Q: What does DFT (r2SCAN) give for HfNiZn2 (Cmcm)?
A: The mean Bader basin volume (Hf) is 14.4 Å³, the mean Bader basin volume (Ni) is 15.4 Å³ and the mean Bader basin volume (Zn) is 15.0 Å³.

Task: estimate the DFT (r2SCAN) result for tetragonal Y2Ni3CuSi4 (P-4m2).
Answer: mean Bader basin volume (Y) 14.3 Å³, mean Bader basin volume (Ni) 15.0 Å³, mean Bader basin volume (Cu) 13.8 Å³ and mean Bader basin volume (Si) 15.3 Å³